DFT results

ZnCoB (P4/nmm, No. 129) was studied in r²SCAN, where its density of states within about 0.2 eV of the Fermi level equals 0.207 states/eV per atom, its Drude plasma energy (mean over directions) equals 4.036 eV, its Drude plasma energy (in the basal plane) equals 4.367 eV, its Drude plasma energy (along c) equals 3.274 eV, its resistivity times mean free path, ρλ (mean over directions) equals 18.24 10⁻¹⁶ Ω m² and its resistivity times mean free path, ρλ (in the basal plane) equals 16.54 10⁻¹⁶ Ω m².
Ca2ScC3 (Immm) (on the lattice of Ca2ScO3) was studied in optB86b-vdW, where its density of states within about 0.2 eV of the Fermi level equals 1.078 states/eV per atom.